At the r2SCAN level, an antimony atom occupying a lithium lattice site (Sb_Li) in ferroelectric LN (space group R3c, #161) shows a distance from the Sb atom to its nearest neighbour, O (charge +4) of 1.95 Å, a displacement of the Sb atom from the lattice site (charge +4) of 0.08 Å, a distance from the Sb atom to its nearest neighbour, O (charge +2) of 2.21 Å and a displacement of the Sb atom from the lattice site (charge +2) of 0.17 Å.
At the DD-RSH-CAM level, an antimony atom occupying a zirconium lattice site (Sb_Zr) in hafnium zirconate (space group P1̄, #2) (an ordered alloy) shows a distance from the Sb atom to its nearest neighbour, O (charge +1) of 1.94 Å, a displacement of the Sb atom from the lattice site (charge +1) of 0.18 Å, a distance from the Sb atom to its nearest neighbour, O (charge -1) of 2.02 Å and a displacement of the Sb atom from the lattice site (charge -1) of 0.21 Å.
According to DD-RSH-CAM, Sb on Pb's site in tetragonal PbTiO3 (space group P4mm) (remark: this charge state isn't settled) has a distance from the Sb atom to its nearest neighbour, O (charge +3) of 2.01 Å, a displacement of the Sb atom from the lattice site (charge +3) of 0.38 Å, a distance from the Sb atom to its nearest neighbour, O (charge +1) of 2.09 Å, a displacement of the Sb atom from the lattice site (charge +1) of 0.40 Å, a distance from the Sb atom to its nearest neighbour, O (charge 0) of 2.08 Å and a displacement of the Sb atom from the lattice site (charge 0) of 0.39 Å.
At the r2SCAN level, Sb on Zn's site in wurtzite ZnO (space group P63mc) shows a distance from the Sb atom to its nearest neighbour, O (charge +3) of 1.91 Å, a displacement of the Sb atom from the lattice site (charge +3) of 0.03 Å, a distance from the Sb atom to its nearest neighbour, O (charge +2) of 1.99 Å, a displacement of the Sb atom from the lattice site (charge +2) of 0.01 Å, a distance from the Sb atom to its nearest neighbour, O (charge +1) of 2.05 Å and a displacement of the Sb atom from the lattice site (charge +1) of 0.16 Å.